Calculated properties

When an As vacancy near the interface of Al2O3 on As-terminated In0.5Ga0.5As(001) (3.8 Å into the In0.5Ga0.5As from interface 1, the upper As-terminated (001) face of In0.5Ga0.5As against Al2O3, at a site bonded to 2 Ga + 2 In) is calculated with hybrid DFT (HSE06) (remark: one site in one model; a metastable level; this method missed its lab check), the +3/+2 trap level above the In0.5Ga0.5As valence band edge is 0.14 eV, the depth of the (+3/+2) level below the In0.5Ga0.5As conduction band minimum is 0.38 eV, the ε(+3/+2) − E_VBM, a-Al2O3 is 4.20 eV and the energy from the +3/+2 transition level up to the amorphous Al2O3 CBM is 1.24 eV.

We ran hybrid DFT (HSE06) on an As vacancy near the interface of pseudomorphic In0.5Ga0.5As on InP(001) (6.6 Å into the In0.5Ga0.5As from interface 1, at a site bonded to 2 Ga + 2 In) (remark: one site in one model; one charge is only metastable; not converged with the cell's size; this method missed its lab check) and found that its +1/-1 trap level above the In0.5Ga0.5As valence band edge is 0.73 eV, its depth of the (+1/-1) level below the In0.5Ga0.5As conduction band minimum is -0.22 eV, its +1/-1 trap level above the InP valence band edge is 1.20 eV, its depth of the (+1/-1) level below the InP conduction band minimum is 0.12 eV, its 0/-1 trap level above the In0.5Ga0.5As valence band edge is 0.69 eV and its depth of the (0/-1) level below the In0.5Ga0.5As conduction band minimum is -0.17 eV.